Crystal; Symmetry; System; Method; Density of electronic states g(E) within roughly 0.4 eV on either side of the Fermi level [states/eV per atom]
TaS2; -; sheet; r2SCAN+SOC; 0.474
V4GaSi; P4/mmm; -; MS-PBEl; 0.766
Au2CuSn3; P6322; -; HISS; 0.293
ScCu9In2; C2/m; neutral Cu-on-In antisite defect, supercell size: 36 atoms; r2SCAN+D3(BJ); 0.452